Calculated properties

r2SCAN gives Sc migration by the vacancy mechanism in hexagonal La2O3 (P-3m1) (path: the lowest for long-range travel within one plane, on La's site, paired with a vacancy of La, charge -3) (remark: a rival form or path lies close; not checked against measurements) a minimum eigenvalue of ΔP_ij = P_ij(saddle) − ⟨P_ij(ground state)⟩, averaged over orientations, P being the elastic dipole tensor (positive for expansion) of -3.3 eV, an intermediate principal value of the saddle-point elastic dipole tensor relative to the orientation-averaged ground state (positive = expansive) of 1.5 eV and a highest principal value of the activation elastic dipole tensor (saddle point minus orientation-averaged ground state, positive for expansion) of 18.9 eV.
r2SCAN gives Mn migration by the interstitial mechanism in MgO (Fm-3m) (path: the lowest for long-range travel, charge +2) (remark: a rival form or path lies close; the supercell may bias an open shell's anisotropy; not checked against measurements) a minimum eigenvalue of ΔP_ij = P_ij(saddle) − ⟨P_ij(ground state)⟩, averaged over orientations, P being the elastic dipole tensor (positive for expansion) of -18.1 eV, an intermediate principal value of the saddle-point elastic dipole tensor relative to the orientation-averaged ground state (positive = expansive) of 8.3 eV and a highest principal value of the activation elastic dipole tensor (saddle point minus orientation-averaged ground state, positive for expansion) of 10.7 eV.
PBEsol predicts that Re migration by the vacancy mechanism in Au (Fm-3m) (path: the lowest for long-range travel, on Au's site, paired with a vacancy of Au) (remark: this method missed its lab check) has a minimum eigenvalue of ΔP_ij = P_ij(saddle) − ⟨P_ij(ground state)⟩, averaged over orientations, P being the elastic dipole tensor (positive for expansion) of 1.4 eV, an intermediate principal value of the saddle-point elastic dipole tensor relative to the orientation-averaged ground state (positive = expansive) of 3.6 eV and a highest principal value of the activation elastic dipole tensor (saddle point minus orientation-averaged ground state, positive for expansion) of 9.9 eV.
PBEsol predicts that silver-vacancy-assisted migration of silver-site tin in Ag (silver) (path: the lowest for long-range travel) (remark: a rival form or path lies close; this method missed its lab check) has a minimum eigenvalue of ΔP_ij = P_ij(saddle) − ⟨P_ij(ground state)⟩, averaged over orientations, P being the elastic dipole tensor (positive for expansion) of -0.2 eV, an intermediate principal value of the saddle-point elastic dipole tensor relative to the orientation-averaged ground state (positive = expansive) of 0.7 eV and a highest principal value of the activation elastic dipole tensor (saddle point minus orientation-averaged ground state, positive for expansion) of 6.1 eV.
PBEsol gives S migration by the interstitial mechanism in monoclinic ZrO2 (P21/c) (path: the lowest for long-range travel within one plane, charge +2) (remark: a rival form or path lies close; not checked against measurements) a minimum eigenvalue of ΔP_ij = P_ij(saddle) − ⟨P_ij(ground state)⟩, averaged over orientations, P being the elastic dipole tensor (positive for expansion) of 2.9 eV, an intermediate principal value of the saddle-point elastic dipole tensor relative to the orientation-averaged ground state (positive = expansive) of 11.8 eV and a highest principal value of the activation elastic dipole tensor (saddle point minus orientation-averaged ground state, positive for expansion) of 21.9 eV.
r2SCAN gives B migration by the interstitial mechanism in zinc-blende AlAs (F-43m) (path: the lowest for long-range travel, charge -1) (remark: a rival form or path lies close; not checked against measurements) a minimum eigenvalue of ΔP_ij = P_ij(saddle) − ⟨P_ij(ground state)⟩, averaged over orientations, P being the elastic dipole tensor (positive for expansion) of -15.1 eV, an intermediate principal value of the saddle-point elastic dipole tensor relative to the orientation-averaged ground state (positive = expansive) of -4.5 eV and a highest principal value of the activation elastic dipole tensor (saddle point minus orientation-averaged ground state, positive for expansion) of 10.4 eV.
HSE06 gives Hf migration by the interstitial mechanism in anatase TiO2 (I41/amd) (path: the lowest for long-range travel, charge +4) (remark: not checked against measurements) a minimum eigenvalue of ΔP_ij = P_ij(saddle) − ⟨P_ij(ground state)⟩, averaged over orientations, P being the elastic dipole tensor (positive for expansion) of -13.0 eV, an intermediate principal value of the saddle-point elastic dipole tensor relative to the orientation-averaged ground state (positive = expansive) of -3.2 eV and a highest principal value of the activation elastic dipole tensor (saddle point minus orientation-averaged ground state, positive for expansion) of 6.0 eV.
HSE06 predicts that oxygen-vacancy-assisted migration of oxygen-site sulfur in rutile tin dioxide (P42/mnm) (path: the lowest for long-range travel along one line, charge +2) (remark: a rival form or path lies close; not checked against measurements) has a minimum eigenvalue of ΔP_ij = P_ij(saddle) − ⟨P_ij(ground state)⟩, averaged over orientations, P being the elastic dipole tensor (positive for expansion) of -16.2 eV, an intermediate principal value of the saddle-point elastic dipole tensor relative to the orientation-averaged ground state (positive = expansive) of 5.2 eV and a highest principal value of the activation elastic dipole tensor (saddle point minus orientation-averaged ground state, positive for expansion) of 13.5 eV.
r2SCAN gives molybdenum interstitial migration in rutile germanium dioxide (path: the lowest for long-range travel along one line, charge +2) (remark: a rival form or path lies close; the supercell may bias an open shell's anisotropy; not checked against measurements) a minimum eigenvalue of ΔP_ij = P_ij(saddle) − ⟨P_ij(ground state)⟩, averaged over orientations, P being the elastic dipole tensor (positive for expansion) of -25.3 eV, an intermediate principal value of the saddle-point elastic dipole tensor relative to the orientation-averaged ground state (positive = expansive) of -10.3 eV and a highest principal value of the activation elastic dipole tensor (saddle point minus orientation-averaged ground state, positive for expansion) of 5.3 eV.
r2SCAN gives In migration by the interstitial mechanism in cubic Y2O3 (Ia-3) (path: the lowest for long-range travel, charge +1) (remark: not checked against measurements) a minimum eigenvalue of ΔP_ij = P_ij(saddle) − ⟨P_ij(ground state)⟩, averaged over orientations, P being the elastic dipole tensor (positive for expansion) of 0.3 eV, an intermediate principal value of the saddle-point elastic dipole tensor relative to the orientation-averaged ground state (positive = expansive) of 5.0 eV and a highest principal value of the activation elastic dipole tensor (saddle point minus orientation-averaged ground state, positive for expansion) of 7.9 eV.
r2SCAN gives calcium interstitial migration in InP (indium phosphide) (path: the lowest for long-range travel, charge +2) (remark: a rival form or path lies close; this method missed its lab check) a minimum eigenvalue of ΔP_ij = P_ij(saddle) − ⟨P_ij(ground state)⟩, averaged over orientations, P being the elastic dipole tensor (positive for expansion) of -5.9 eV, an intermediate principal value of the saddle-point elastic dipole tensor relative to the orientation-averaged ground state (positive = expansive) of 4.9 eV and a highest principal value of the activation elastic dipole tensor (saddle point minus orientation-averaged ground state, positive for expansion) of 4.9 eV.
r2SCAN predicts that carbon interstitial migration in sapphire (alumina) (path: the lowest for long-range travel, charge +4) (remark: depends on the cell's size; a rival form or path lies close; not checked against measurements) has a minimum eigenvalue of ΔP_ij = P_ij(saddle) − ⟨P_ij(ground state)⟩, averaged over orientations, P being the elastic dipole tensor (positive for expansion) of -7.5 eV, an intermediate principal value of the saddle-point elastic dipole tensor relative to the orientation-averaged ground state (positive = expansive) of 5.8 eV and a highest principal value of the activation elastic dipole tensor (saddle point minus orientation-averaged ground state, positive for expansion) of 22.4 eV.
r2SCAN predicts that calcium-vacancy-assisted migration of calcium-site cadmium in cubic CaF2 (calcium fluoride) (Fm-3m) (path: the lowest for long-range travel, charge -2) (remark: a rival form or path lies close; not checked against measurements) has a minimum eigenvalue of ΔP_ij = P_ij(saddle) − ⟨P_ij(ground state)⟩, averaged over orientations, P being the elastic dipole tensor (positive for expansion) of -2.1 eV, an intermediate principal value of the saddle-point elastic dipole tensor relative to the orientation-averaged ground state (positive = expansive) of 7.2 eV and a highest principal value of the activation elastic dipole tensor (saddle point minus orientation-averaged ground state, positive for expansion) of 12.5 eV.
r2SCAN gives palladium interstitial migration in ZnO (zinc oxide) (path: the lowest for long-range travel within one plane, charge +1) (remark: a rival form or path lies close; the supercell may bias an open shell's anisotropy; not checked against measurements) a minimum eigenvalue of ΔP_ij = P_ij(saddle) − ⟨P_ij(ground state)⟩, averaged over orientations, P being the elastic dipole tensor (positive for expansion) of -2.4 eV, an intermediate principal value of the saddle-point elastic dipole tensor relative to the orientation-averaged ground state (positive = expansive) of -1.4 eV and a highest principal value of the activation elastic dipole tensor (saddle point minus orientation-averaged ground state, positive for expansion) of 5.8 eV.
PBEsol predicts that Pd migration by the vacancy mechanism in Nb (Im-3m) (path: the lowest for long-range travel, on Nb's site, paired with a vacancy of Nb) (remark: an unconfirmed saddle; this method missed its lab check) has a minimum eigenvalue of ΔP_ij = P_ij(saddle) − ⟨P_ij(ground state)⟩, averaged over orientations, P being the elastic dipole tensor (positive for expansion) of -3.4 eV, an intermediate principal value of the saddle-point elastic dipole tensor relative to the orientation-averaged ground state (positive = expansive) of 3.5 eV and a highest principal value of the activation elastic dipole tensor (saddle point minus orientation-averaged ground state, positive for expansion) of 3.5 eV.
HSE06 predicts that iron interstitial migration in 3C-silicon carbide (F-43m) (path: the lowest for long-range travel, charge +2) (remark: a change of spin could lower the barrier; not checked against measurements) has a minimum eigenvalue of ΔP_ij = P_ij(saddle) − ⟨P_ij(ground state)⟩, averaged over orientations, P being the elastic dipole tensor (positive for expansion) of 0.2 eV, an intermediate principal value of the saddle-point elastic dipole tensor relative to the orientation-averaged ground state (positive = expansive) of 12.8 eV and a highest principal value of the activation elastic dipole tensor (saddle point minus orientation-averaged ground state, positive for expansion) of 23.8 eV.
HSE06 predicts that gold interstitial migration in zinc-blende boron nitride (path: the lowest for long-range travel, charge -1) (remark: not checked against measurements) has a minimum eigenvalue of ΔP_ij = P_ij(saddle) − ⟨P_ij(ground state)⟩, averaged over orientations, P being the elastic dipole tensor (positive for expansion) of -11.6 eV, an intermediate principal value of the saddle-point elastic dipole tensor relative to the orientation-averaged ground state (positive = expansive) of 2.5 eV and a highest principal value of the activation elastic dipole tensor (saddle point minus orientation-averaged ground state, positive for expansion) of 27.0 eV.
HSE06 gives manganese interstitial migration in zircon (ZrSiO4) (path: the lowest for long-range travel along one line, charge +3) (remark: the supercell may bias an open shell's anisotropy; not checked against measurements) a minimum eigenvalue of ΔP_ij = P_ij(saddle) − ⟨P_ij(ground state)⟩, averaged over orientations, P being the elastic dipole tensor (positive for expansion) of -2.3 eV, an intermediate principal value of the saddle-point elastic dipole tensor relative to the orientation-averaged ground state (positive = expansive) of 1.3 eV and a highest principal value of the activation elastic dipole tensor (saddle point minus orientation-averaged ground state, positive for expansion) of 3.2 eV.
HSE06 predicts that bromine interstitial migration in wurtzite beryllium oxide (P63mc) (path: the lowest for long-range travel within one plane, charge +1) (remark: a rival form or path lies close; not checked against measurements) has a minimum eigenvalue of ΔP_ij = P_ij(saddle) − ⟨P_ij(ground state)⟩, averaged over orientations, P being the elastic dipole tensor (positive for expansion) of -7.2 eV, an intermediate principal value of the saddle-point elastic dipole tensor relative to the orientation-averaged ground state (positive = expansive) of -0.1 eV and a highest principal value of the activation elastic dipole tensor (saddle point minus orientation-averaged ground state, positive for expansion) of 4.1 eV.
PBEsol predicts that iron interstitial migration in sinoite (disilicon dinitride oxide) (path: the lowest for long-range travel along one line, charge +2) (remark: the supercell may bias an open shell's anisotropy; not checked against measurements) has a minimum eigenvalue of ΔP_ij = P_ij(saddle) − ⟨P_ij(ground state)⟩, averaged over orientations, P being the elastic dipole tensor (positive for expansion) of 3.5 eV, an intermediate principal value of the saddle-point elastic dipole tensor relative to the orientation-averaged ground state (positive = expansive) of 7.0 eV and a highest principal value of the activation elastic dipole tensor (saddle point minus orientation-averaged ground state, positive for expansion) of 13.2 eV.